Within DFT-r2SCAN, vesignieite BaCu$_3$V$_2$O$_8$(OH)$_2$ in C2/m, no. 12 is found to have a calculated bandgap energy of 1.01 eV.
the bismuth rhodium selenide BiRh$_2$Se$_2$ in P2$_1$/m, no. 11 was studied in DFT-r2SCAN, where its interband imaginary permittivity ε″ at 0.5 eV equals 42, its interband imaginary permittivity ε″ at 0.75 eV equals 33, its interband imaginary permittivity ε″ at 1 eV equals 28, its interband imaginary permittivity ε″ at 1.25 eV equals 26, its interband imaginary permittivity ε″ at 1.5 eV equals 22 and its interband imaginary permittivity ε″ at 2 eV equals 19.
Ca2IrCu3 in R-3m was studied in DFT-r2SCAN, where its density of electronic states at ε$_F$ equals 0.33 per eV per atom.
Within DFT-r2SCAN, CuZnSeS in R3m, no. 160 is found to have a mean Bader atomic volume of copper of 13.8 Å³, a mean Bader atomic volume of zinc of 13.5 Å³, a mean Bader atomic volume of selenium of 27.8 Å³ and a mean Bader atomic volume of sulfur of 24.2 Å³.